[r2SCANh] C10H6S2 (P-1, No. 2): calculated direct gap Eg,dir = 3.349 eV
[PET-OMAD-S+D3(BJ) (machine-learned potential)] Cs2TlAlCl6 (Fm-3m, No. 225), in the Cs2TlRhCl6 lattice: longitudinal wave speed cL in a polycrystal = 3.374 km s⁻¹, transverse acoustic velocity vT in polycrystalline form = 1.605 km s⁻¹, Debye characteristic temperature from elastic data = 177.5 K
[r²SCAN] ZrTiCoSi2 (I-4m2): volume = 15.4 Å³/atom
[PBEsol] SmAuGe (Cmc21, No. 36), under biaxial strain of -1% in the (0001) plane: lattice parameter a = 4.391 Å, unit-cell edge length b = 7.611 Å, lattice parameter c = 7.831 Å, density = 10.66 g/cm^3, ⟨dNN⟩ = 2.734 Å, shortest Au–neighbor distance in the first coordination shell = 2.554 Å
[r2SCAN+rVV10] Ni2Se (Cmcm, No. 63), +2% uniaxial deformation along [001]: density of electronic states g(E) within roughly 0.2 eV on either side of the Fermi level = 1.041 states/eV per atom, ΔE vs. the undeformed cell = 1.775 meV per atom, uniaxial tensile stress (negative in compression) = 1.924 GPa
[r2SCAN+SOC] Tl2WBr6 (Fm-3m, No. 225), under biaxial strain of -1% in the (111) plane: density of electronic states g(E) within roughly 0.2 eV on either side of the Fermi level = 0.961 states/eV per atom, ΔE vs. the undeformed cell = 0.732 meV per atom, average in-plane normal stress (+ tensile, − compressive) = -0.414 GPa
[LDA] C2H3As (Cmc21, No. 36): electron effective mass m* = 0.92 m₀
[LDA] Fe4Pt3Ni (Pmmm, No. 47): net magnetization = 1.55 μ_B/atom
[r2SCAN+rVV10] Y3Li4Ge4 (Immm) (remark: doubtful: it includes the strain energy of another functional's geometry): formation energy per atom = -0.77 eV atom⁻¹
[PBEsol] LaSmBiO2 (P4/mmm, No. 123): density of electronic states g(E) within roughly 0.2 eV on either side of the Fermi level = 2.258 states/eV per atom, spin polarization near the Fermi level = 93.44 %, highest spin magnetic moment among all atomic sites = 5.191 μ_B
[PBEsol] K2AgMnBr6 (C2/m, No. 12), ferromagnetic configuration: highest spin magnetic moment among all atomic sites = 3.823 μ_B
[rSCAN] NbNi2Al (P4/mmm, No. 123) (remark: doubtful): ⟨vF⟩ = 4.523 10⁵ m/s
[HISS] Sr2Pd3CuBi4 (P-4m2, No. 115), -0.8% uniaxial deformation along [100]: calculated E_gap = 0.00 eV
[PBEsol] Ca2TeF2 (P-3m1, No. 164), (11-20) biaxial strain, ε∥ = -1.5%, ε⊥ = 0: calculated E_gap = 1.44 eV
[r²SCAN] CrZn3 (I4/mmm): density of electronic states g(E) within roughly 0.2 eV on either side of the Fermi level = 0.417 states/eV per atom, spin polarization near the Fermi level = -16.51 %, highest spin magnetic moment among all atomic sites = 3.489 μ_B
[N12] SrAu2Ga2 (P4/nmm): volume = 21.1 Å³/atom